Calculations on Ta_Si in WSi$_{2}$(112) (tetragonal phase, Si termination, depth 0.5 Å) with rev-vdW-DF2 (remark: this method missed its lab check on pure metals) yield a formation energy of substitutional Ta on the Si site (referenced to the elemental solids) of 1.24 eV and a segregation energy E$_{seg}$ with respect to the same type of site at a depth of 4.4 Å (negative if this site is favoured) of -0.28 eV.